ωB97X-D3(BJ) run on intermediate species formed as TiBr₄ and N₂H₄ undergo gas-phase protonolysis to Ti(NH₂NH)Br₃ and HBr, singlet state, with the old H-N and the new Ti-N as its only reacting bonds finished: distance between the Ti and Br atoms whose bond is broken in the reaction = 4.22 angstrom, Mayer bond order of the Ti–Br bond broken in the reaction = 0.04, distance between the H and N atoms whose bond is broken in the reaction = 1.08 angstrom, Mayer bond order of the H–N bond broken in the reaction = 0.78, r(Ti–N) for the bond made in the reaction = 2.05 angstrom, bond order (Mayer) of the Ti–N bond formed on going from reactants to products = 1.29
PBE0-D3(BJ) run on gaseous TiBr4 finished: Ti-Br bond length (central atom to ligand) = 2.312 angstrom, q(Ti) from IAO population analysis, central atom = 1.04 e, net Bader charge on the Ti center = 1.91 e
PBE0-D3(BJ) run on gaseous [TiBr4]2 finished: Ti-Br bond length (central atom to ligand) = 2.310 angstrom, partial charge on the central Ti from IAO population analysis = 1.04 e, net Bader charge on the Ti center = 1.91 e, d(M···M), M = central atom = 5.033 angstrom
ωB97X-D3(BJ) run on intermediate in the insertion channel leading to Ti(SiBrF₂)Br₃ in the gas-phase TiBr₄ + SiF₂ reaction, singlet, both breaking and forming bonds present finished: distance between the Ti and Br atoms whose bond is broken in the reaction = 2.66 angstrom, Mayer bond order of the Ti–Br bond broken in the reaction = 0.56, r(Ti–Si) for the bond made in the reaction = 2.45 angstrom, bond order (Mayer) of the Ti–Si bond formed on going from reactants to products = 0.88, r(Si–Br) for the bond made in the reaction = 2.30 angstrom, bond order (Mayer) of the Si–Br bond formed on going from reactants to products = 0.87
ωB97X-D3(BJ) run on exchange reaction TiBr₄(g) + SiCl₄(g) → TiBr₃Cl(g) + SiBrCl₃(g) finished: Ti–Br bond distance (reacting bond, first reactant) = 2.30 angstrom, Mayer bond order (MBO) of the reactive Ti–Br bond in the first reactant = 1.24, Hirshfeld charge q_Ti in reactant 1 = 0.30 e, bond distance d(Si–Cl) (reactant 2, reacting bond) = 2.02 angstrom, Mayer bond order of the reacting Si-Cl bond in the second reactant = 1.25, Hirshfeld charge of the silicon atom in the second reactant = 0.34 e
ωB97X-D3(BJ) run on the gas-phase silylation TiBr4 + SiH4 → Ti(SiH3)Br3 + HBr finished: Ti–Br bond distance (reacting bond, first reactant) = 2.30 angstrom, Mayer bond order (MBO) of the reactive Ti–Br bond in the first reactant = 1.24, Hirshfeld charge q_Ti in reactant 1 = 0.30 e, bond distance d(H–Si) (reactant 2, reacting bond) = 1.48 angstrom, Mayer bond order of the reacting H-Si bond in the second reactant = 0.96